Calculated properties

Compound, Space group, System, Method, Remark, Result
La2PtPdP2, P-6m2, +2% biaxial strain in the (0001) plane, DFT (PBEsol), -, lowest zone-centre optic mode frequency (negative when imaginary) 55.25 1/cm
ordered Mg0.25Zn0.75S, R3m, -, r2SCAN meta-GGA, -, lowest zone-centre optic mode frequency (negative when imaginary) 52.81 1/cm
ordered Ga0.5Sc0.5YN2, Cm, -, PET-OMAD-S (machine-learned potential), -, lowest zone-centre optic mode frequency (negative when imaginary) 71.16 1/cm
HfPdGa, P-6m2, -, HSE06 hybrid DFT, -, lowest zone-centre optic mode frequency (negative when imaginary) 97.81 1/cm
Ba3In2Zn, P4/mmm, -, HSE06 hybrid DFT, -, lowest zone-centre optic mode frequency (negative when imaginary) 45.79 1/cm
WTa2Al, P42/mmc, -, PET-OMAD-S (machine-learned potential), -, lowest zone-centre optic mode frequency (negative when imaginary) 86.50 1/cm
Mg3BN3, P4/mmm, "+3% biaxial strain in (001), no Poisson relaxation", DFT (PBEsol), -, lowest zone-centre optic mode frequency (negative when imaginary) 146.2 1/cm
ordered ZrS0.5Se0.5Te, P3m1, "(0001) biaxial strain, ε = -3%", DFT-LDA, -, lowest zone-centre optic mode frequency (negative when imaginary) 25.80 1/cm
Ga5AlN6, Cmmm, -, r2SCAN meta-GGA, doubtful, lowest zone-centre optic mode frequency (negative when imaginary) 160.3 1/cm
O1-NiO2, -, uniaxially strained by +0.8% along [1-100], SevenNet-0+D3(BJ) (machine-learned potential), -, lowest zone-centre optic mode frequency (negative when imaginary) 359.0 1/cm
TiPtHg, P4/nmm, shear strain of +3.6% between the [100] and [001] directions, HISS, -, lowest zone-centre optic mode frequency (negative when imaginary) 38.72 1/cm
ZrPdGeSi, Pmn2_1, -, PET-OMat-S (machine-learned potential), -, lowest zone-centre optic mode frequency (negative when imaginary) 49.23 1/cm
PdMgSn, F-43m, -, DFT-LDA, -, lowest zone-centre optic mode frequency (negative when imaginary) 159.9 1/cm
LaCuO3, Ama2, -, SevenNet-l3i5 (machine-learned potential), -, lowest zone-centre optic mode frequency (negative when imaginary) 98.82 1/cm
Ag2ZnGeS3Te, Cm, with the lattice vectors of Ag2ZnSnS3Te, r2SCAN meta-GGA, -, lowest zone-centre optic mode frequency (negative when imaginary) 44.14 1/cm
Co3Ge, I4/mmm, -, DFT (PBEsol), -, lowest zone-centre optic mode frequency (negative when imaginary) 195.4 1/cm
Hf2W3Mn, R-3m, with the lattice vectors of Hf2Cr3Mn, DFT (PBEsol), -, lowest zone-centre optic mode frequency (negative when imaginary) 136.2 1/cm
ordered GaSe0.5S0.5, R3m, "uniaxial strain ∥ [1-100]: +1%, transverse dimensions constant", rVV10, -, lowest zone-centre optic mode frequency (negative when imaginary) 20.70 1/cm
Rb2PtSe2, Immm, +1.2% biaxial strain in the (100) plane, HSE06 hybrid DFT, -, lowest zone-centre optic mode frequency (negative when imaginary) 47.65 1/cm
Nb3Cu2, I4/mmm, under 4 GPa pressure, r2SCAN meta-GGA, -, lowest zone-centre optic mode frequency (negative when imaginary) 105.9 1/cm
Ta2Si, P-3m1, "(10-10) biaxial strain, ε = -3%", r2SCAN meta-GGA, -, lowest zone-centre optic mode frequency (negative when imaginary) 126.4 1/cm
BaMg2As2O8, R-3, under 4.5 GPa pressure, DFT (PBEsol), -, lowest zone-centre optic mode frequency (negative when imaginary) 100.3 1/cm; ⟨ε_∞⟩ 3.365; polarization-averaged long-wavelength refractive index 1.835; optical anisotropy Δn (n_e − n_o) -0.025
LaSc2In3N6, P3m1, -, r2SCAN meta-GGA, -, lowest zone-centre optic mode frequency (negative when imaginary) 47.68 1/cm; directionally averaged lattice thermal conductivity κ_L at 300 K 4.364 W/m-K; κ_ph(300 K) perpendicular to the c axis 4.681 W/m-K; isotropic average of the lattice thermal conductivity tensor at 300 K in the absence of isotopic disorder 4.366 W/m-K
SrAl2Si2O8, P-3, -, DFT (PBEsol), -, lowest zone-centre optic mode frequency (negative when imaginary) 104.2 1/cm